r²SCAN run on amorphous ternary oxide containing indium and gallium in a mole ratio of 1 to 5, O atom (bonded to 3 Ga; 3.91 Å from the defect) at interstitial H (charge +1; as a hydroxyl; nearest metals Ga at 2.4 Å, In at 2.6 Å, Ga at 2.7 Å, Ga at 2.9 Å and Ga at 3.0 Å) (remark: not checked against measurements; a learned potential made the glass; without the cell's charged background, about 0.2 eV higher per unit of positive charge; with the core hole its sign may differ) finished: initial-state O 1s binding-energy shift (relative to its element's mean in the defect-free film) = 0.42 eV, initial-state O 1s binding-energy shift (relative to the same atom without the defect) = 0.12 eV
rev-vdW-DF2 run on clean Al(111), ordered monolayer of the alcohol C12H26O (R-OH → RO* + ½ H2, R = dodecyl), 3.63 molecules per square nanometre, with 1 in the computational cell (remark: this kind of calculation missed its lab check) finished: monolayer thickness (from the uncoated surface's top atom to the molecules', not counting H) = 12.1 Å
rev-vdW-DF2 run on the reaction SiH3CH3* → CH3* + SiH3* on Si-terminated tetragonal MoSi2(112) precovered with 8.1 Cl per nm², 1.24 nm² cell (remark: the layer has a lower arrangement that the search missed; the surface itself rearranges; the layer rearranges into a higher form than its reference, and a lower one may exist; may include a further rebuilding of the surface) finished: C-Si distance in the transition state (breaking bond) = 2.30 Å, magnitude of the transition state's imaginary frequency (rigid slab) = 208 cm-1, net Bader charge on the adsorbate in the transition state = -0.04 e, zero-point correction to the forward barrier = -0.02 eV
LAK on r²SCAN geometries run on amorphous In-Ga-Zn oxide (In:Ga:Zn = 5:1:3), In atom (bonded to 5 O at 2.09 to 2.23 Å), defect-free, quenched sample 6 (remark: such values missed their lab check, which had only other elements; a learned potential made the glass) finished: quadrupole coupling C_Q of ¹¹⁵In = 230 MHz